First-principles data

Calculations on a neutral Li interstitial defect (Liᵢ) in Zn₃CdBe₃S₇ (No. 160) (42 atoms per supercell, pure elements as reference) with PBEsol yield a formation enthalpy of 0.57 eV.

Calculations on a neutral F vacancy (next to 1 Cr and 1 Ni) in Na2NiCrF7 (Imma) (44-atom cell, from the pure elements) with PBEsol (remark: not the ground state) yield a formation enthalpy of 4.59 eV.

With r2SCAN+SOC, we obtain for a neutral Al-site vacancy (V_Al) in AlPd₃ (No. 127) (32-atom simulation cell, Pd-rich chemical potentials) (remark: doubtful: it includes the strain energy of another functional's geometry) a formation enthalpy of 1.14 eV.

With PBEsol, we obtain for a neutral Sr-site vacancy (V_Sr) in Pd₆Sr₂BSi (No. 12) (30 atoms per supercell, pure elements as reference) a formation enthalpy of 3.65 eV.

With r2SCAN, we obtain for a neutral In-site vacancy (V_In) in In₂Zr₈C₃N₃ (No. 164) (48 atoms per supercell, pure elements as reference) a formation enthalpy of 3.02 eV.

With PBEsol, we obtain for a neutral S-site vacancy (V_S) (site 2 of 8) in Zn₆PbBeS₈ (No. 8) (32 atoms per supercell, pure elements as reference) a formation enthalpy of 3.31 eV.

With PBEsol, we obtain for a neutral Ni-site vacancy (V_Ni) in NiIrCa (No. 12) (36 atoms per supercell, pure elements as reference) a formation enthalpy of 1.54 eV.

Calculations on a neutral Sn-on-Zn antisite (6-fold site) in Zn4SnGeO8 (C2/m) (28-atom cell, from the pure elements) with r2SCAN+D3(BJ)-ATM yield a formation enthalpy of 3.20 eV.

With r2SCAN+SOC, we obtain for a neutral Sc-site vacancy (V_Sc) (15-fold site) in Ru₁₂Sc₂P₇ (No. 174) (42 atoms per supercell, pure elements as reference) (remark: doubtful: it includes the strain energy of another functional's geometry) a formation enthalpy of 4.85 eV.

Calculations on a neutral Mo antisite on the Ni site (Mo_Ni) (site 2 of 2) in Ni₂PtMo (No. 62) (32 atoms per supercell, pure elements as reference) with BEEF-vdW (remark: doubtful: it includes the strain energy of another functional's geometry) yield a formation enthalpy of 0.79 eV.

With r2SCAN+SOC, we obtain for a neutral Cs-site vacancy (V_Cs) in AgCsF₃ (No. 65) (30 atoms per supercell, pure elements as reference) a formation enthalpy of 5.46 eV.

With PBEsol, we obtain for a neutral Cr vacancy in CrZr2TaC4 (Cmmm) (32-atom cell, from the pure elements) a formation enthalpy of 4.28 eV.